crystal  system  theory  remark  d(Hf–C) of the reacting pair at the TS [angstrom]  d(Hf–Cu) of the reacting pair at the TS [angstrom]  d(C–Cu) of the reacting pair at the TS [angstrom]
Cu (111), bare  reaction HfCp2Me2 → HfC11H13* + CH3* (HfCp2Me2 = bis(cyclopentadienyl)dimethylhafnium) at a full inhibitor layer of 3-hexyne (bound by hexyne → C6H9* + ½ H2; 2.7 per nm²), slab cell with a surface area of 1.48 nm²  r2SCAN+rVV10  a surface atom is drawn up, over an unknown barrier; an unconfirmed saddle  3.36  2.53  2.09